USe2Cl2 (C2/m) by r2SCAN+rVV10 => formation enthalpy -1.6 eV per atom
C12H11NO3 (Pc) by r2SCAN+rVV10 => formation enthalpy -0.3 eV per atom
Ga6 Y1 Zn1 (Cmmm, No. 65) by r2SCAN => formation enthalpy -0.2 eV per atom
Ni8PtAs2 (Cm) by r2SCAN => formation enthalpy -0.1 eV per atom
Br2 F1 In1 Sn1 (P2$_{1}$/m, No. 11) by r2SCAN+rVV10 => formation enthalpy -1.2 eV per atom
Au1 Cl4 Fr2 (P4/mmm, No. 123) by r2SCAN+rVV10 => formation enthalpy -1.5 eV per atom
Ce1 Nd1 S4 Tl2 (P2/m, No. 10) by r2SCAN+rVV10 => formation enthalpy -1.7 eV per atom
La3 Mg4 Ni4 (Immm, No. 71) by r2SCAN => formation enthalpy -0.2 eV per atom